- a-InGaZnO4 (cooling rate 270 K/ps), O atom (bonded to 3 In and 1 Zn at 2.04 to 2.23 Å), defect-free, melt-quenched sample 6: r²SCAN (remark: such values missed their lab check; a learned potential made the glass) ¹⁷O quadrupolar coupling constant C_Q -3.60 MHz, electric field gradient asymmetry parameter 0.64